DFT results

compound; theory; result
hydrogen migrating along Si⁰-Si¹⁺-O at a thick interface between (001)-oriented silicon and SiO2 (structure H with a charge of +1, entry no. 29, 2.36 Å Si-Si bond, 145° Si-O-Si angle); HSE06; "formation energy (references: atom in bulk crystalline Si, host with the same charge) -1.46 eV; migration barrier Em 1.50 eV"
As atom jumping along Si(0)–Si(III)–O in Si(111)/SiO2 interface model A (entry 13, d(Si–Si) = 2.34 Å, ∠Si–O–Si = 133°) at strain ε = -7.0% and charge q = -1; HSE06 (CP2K, on a learned potential's structure, spin orbit: False); "formation energy (references: atom in bulk crystalline Si, host with the same charge) 1.36 eV; ΔE of the hop 4.72 eV"